Calculated properties

At the DD-r2SCANH level, CdGeCl6 (R-3) shows a calculated lowest direct band-gap energy E_dir of 3.848 eV. According to TPSS, VW2 (I4/mmm, No. 139) (at the lattice parameters of VMn2) has a near-Fermi-level density of states (DOS, window half-width ≈ 0.2 eV) of 0.385 states/eV per atom and a mean carrier speed at the Fermi energy of 9.423 10⁵ m/s. At the r2SCAN level, NaCdF3 (R3c) (+2% uniaxial strain along [11-20]) shows a calculated E_gap of 4.17 eV. According to PBEsol, Y5SiSe4 (I4/m, No. 87) has a near-Fermi-level density of states (DOS, window half-width ≈ 0.2 eV) of 0.419 states/eV per atom, a Voigt–Reuss–Hill shear modulus of 47.35 GPa, a Young's modulus (Voigt–Reuss–Hill average) of 119.1 GPa, a c11 of 175.0 GPa, a c12 of 44.71 GPa and a c13 of 20.54 GPa. According to OFR2, Ge4STe3 (R3m) has a calculated lowest direct band-gap energy E_dir of 0.217 eV. According to rMS-RPBEl, Ag2SbGaTe4 (Aem2, No. 39) (remark: doubtful: it includes the strain energy of another functional's geometry) has an E − E(Fmm2 ordering) of 22.57 meV per atom. At the HSE06 level, CoCuSn (I4mm) (at 8 GPa) shows a calculated E_gap of 0.00 eV. According to HSE06@PBE, a 2D slab of Sb4S3Se3 (biaxial in-plane strain ε = +1%) (remark: doubtful) has an ionization potential of 5.92 eV. At the PBEsol+DMFT level, CrSn2TaO8 (Immm, No. 71) shows a largest paramagnetic-state d-shell local moment at long times of 2.942 Bohr magnetons and a maximum instantaneous local moment of a d shell of 3.076 Bohr magnetons. According to HSE06+BSE, Mg2Nb2O7 (C2/m, No. 12) has a median of the energy distribution of optical transitions of 8.494 eV. According to PBEsol+DMFT, Rh6FeCuGa8 (I4/mmm, No. 139) has a largest paramagnetic-state d-shell local moment at long times of 1.224 Bohr magnetons, a maximum instantaneous local moment of a d shell of 1.968 Bohr magnetons and a quasiparticle mass renormalisation of 1.940. At the PET-OMAD-S (machine-learned potential) level, Y6ScBN8 (P2/m) shows a volume per atom of 13.0 Å3/atom. At the r2SCAN level, TiTa2Mo6 (P-31m, No. 162) shows an a-axis length of 7.735 Å, a lattice parameter c of 2.810 Å, a D_calc of 11.24 g/cm3 and an average nearest-neighbor distance ⟨dNN⟩ of 2.722 Å. In the lab, unstrained Zr2Si (C16, I4/mcm) shows a density of 6 g/cm³. In the lab, unstrained Zr2Si (CuAl2 type, I4/mcm) shows a = 6.568 Å. At the r2SCAN level, Zr2Si (I4/mcm) (+1.5% uniaxial strain along [001]) shows an a-axis length of 6.608 Å, a lattice parameter c of 5.371 Å, a D_calc of 5.962 g/cm3, an average nearest-neighbor distance ⟨dNN⟩ of 2.782 Å, a shortest Si–X distance (X in the first shell) of 2.686 Å and a maximum first-shell bond length around silicon of 2.830 Å. According to PBEsol, InAgS (R-3m) (remark: doubtful: the average over energy may be far from the value at the Fermi level itself, and can even change the other way) has a near-Fermi-level density of states (DOS, window half-width ≈ 0.4 eV) of 0.202 states/eV per atom. According to PBEsol, In4CaBi2 (C2/m, No. 12) (at the lattice parameters of Li4CaBi2) has a near-Fermi-level density of states (DOS, window half-width ≈ 0.2 eV) of 0.598 states/eV per atom.